TiSi(P₂O₇)₂ (P-3) by HSE06 hybrid DFT => calculated Eg^dir 5.09 eV
ordered Ge₀.₅Si₀.₅Se₂ (P-42m) by r²SCAN+rVV10 => shear modulus G 13 GPa, Young modulus 34 GPa
LuMo(PO4)3 (P21/c) by r2SCAN meta-GGA => calculated density 3.86 g/cm^3, energy above the convex hull of competing phases 23 meV atom⁻¹, cohesive energy per atom 5.74 eV/atom
Fe₂Ni₇ (P-31m) by r2SCAN meta-GGA => average volume per atom 10.8 Å³ per atom
Li₁₃Zn₄N₇ (R-3m) by r2SCAN meta-GGA => ΔHf -0.46 eV/atom
Ba2Sc4Os2SnGe (P4/nmm) by r2SCAN meta-GGA => ΔHf -0.68 eV/atom
ordered K₀.₅Na₂.₅As (Immm) by r²SCAN+rVV10 => calculated density 2.07 g/cm^3, energy above the convex hull of competing phases 66 meV atom⁻¹, cohesive energy per atom 2.06 eV/atom
GaRhSe₃ (Pnma) by r2SCAN meta-GGA => magnetization M 0.00 μ_B/atom
ordered As₂Se₁.₅S₁.₅ (Cm) by G0W0 with spin-orbit coupling => calculated band gap 1.26 eV [expt.: As2Se1.5S1.5 (amorphous): optical gap 2.0 eV]
HfGeSi (Cmcm) by DFT (PBEsol) => bulk elastic modulus 131 GPa
Ca4Ag4BAs3S12 (R3) by HSE06 hybrid DFT => calculated Eg^dir 3.61 eV
Ca3Bi4Cr2O19 (R-3) by r²SCAN+rVV10 => ΔHf -1.76 eV/atom
CsNb₅W₄Si₁₈N₃₆ (P-6) by r2SCAN meta-GGA => ΔHf -1.15 eV/atom
NiMnF₈(001) (P-42₁m) by r²SCAN+rVV10 => ionisation potential from a semi-local functional 10.29 eV, CBM depth below vacuum (semi-local functional) 9.06 eV
B20 CoGe (P213) by r2SCAN meta-GGA => calculated density 9.05 g/cm^3, energy above the convex hull of competing phases 84 meV atom⁻¹, cohesive energy per atom 4.32 eV/atom, total DOS at the Fermi energy 0.25 per eV per atom [expt.: CoGe (Ni3Sn4 type, C2/m): density 8.24 g/cm³ (pycnometric)]
BaNi2P4 (Cccm) by r2SCAN meta-GGA => average volume per atom 17.5 Å³ per atom
Ni₄IrCu₉Ga₂(041) (Cmmm) by r2SCAN meta-GGA (remark: on (041), next to Ir) => energy barrier for dissociating gaseous CH₄ on the surface (r²SCAN) 0.35 eV, r2SCAN transition-state energy for CH₄ dissociation 0.35 eV
ThPd3 (Pm-3m), (111) surface, sites: 2 by the study of adsorption in the RPA (on RPBE's orbitals and r²SCAN's structures) => CO adsorption energy E_ads calculated within the random-phase approximation (RPA) -0.50 eV, RPA energy of atop CO relative to its most stable non-atop site -0.04 eV
TiPdSi (Pnma) by r2SCAN meta-GGA => ΔHf -0.87 eV/atom
Gd₇Cu₁₆MgO₃₂ (P1) by r²SCAN+U => calculated density 7.16 g/cm^3, energy above the convex hull of competing phases 18 meV atom⁻¹
Ba₈Bi₃AsSe₂ (P1) by DD-r²SCANH with spin-orbit coupling => smallest vertical gap relative to the band gap Eg, both from DD-r2SCANH 0.00 eV
InGa₃Ge₂S₂ (C2) by r2SCAN meta-GGA => calculated density 4.73 g/cm^3, energy above the convex hull of competing phases 27 meV atom⁻¹, cohesive energy per atom 3.42 eV/atom
Nb₆Tc₇Al(40-41) (R-3) by r2SCAN meta-GGA => E_surf 3.15 J m-2
FeNi3Ge4 (Pm) by r2SCAN meta-GGA => average volume per atom 13.4 Å³ per atom
Cu₃As(10-10) (P6₃/mmc) by RPBE (remark: relaxed again to a volume 9% larger than its try's) => E_ads(H) from RPBE 0.00 eV, E_ads of CO (RPBE) -0.57 eV, RPBE-calculated ΔE_ads(H) − ΔE_ads(CO) 0.58 eV
Li₃Cu(C₆H₄O₃N)₄·4H₂O (P1) by DD-r²SCANH with spin-orbit coupling => smallest vertical gap relative to the band gap Eg, both from DD-r2SCANH 0.02 eV
BeGaAlSiN₄(102) (I-4) by r2SCAN meta-GGA => E_surf 2.47 J m-2
HgBeTe₂(114) (I-42d) by r²SCAN+rVV10 => E_surf 0.50 J m-2
Sc₃Si₂ (P6₃mc) by r2SCAN meta-GGA => average volume per atom 19.5 Å³ per atom
Re₉Al₈Si₁₀ (I4mm) by DFT (PBEsol) => ΔHf -0.49 eV/atom
BaZnF₄ (Cmc2₁) by r2SCAN meta-GGA => calculated density 5.21 g/cm^3, cohesive energy per atom 4.58 eV/atom
Sr₇Ta₂O₁₂ (R32) by r2SCAN meta-GGA => bulk elastic modulus 95 GPa